First-principles data

When a Co(Al) center in cubic ordered In0.25Al0.75As (P-43m, No. 215) (ordered alloy) is calculated with DD-RSH-CAM (remark: this charge state isn't settled), the r_min(Co–As), charge state q = +1 is 2.51 Å, the off-centre displacement of the Co atom at charge +1 is 0.00 Å, the r_min(Co–As), charge state q = 0 is 2.51 Å, the off-centre displacement of the Co atom at charge 0 is 0.01 Å, the r_min(Co–As), charge state q = -1 is 2.50 Å and the off-centre displacement of the Co atom at charge -1 is 0.00 Å.
We ran DD-RSH-CAM on Co on Al's site in Al2SbAs (P-4m2) (an ordered alloy) and found that its r_min(Co–As), charge state q = 0 is 2.50 Å, its off-centre displacement of the Co atom at charge 0 is 0.10 Å, its r_min(Co–As), charge state q = -1 is 2.52 Å and its off-centre displacement of the Co atom at charge -1 is 0.05 Å.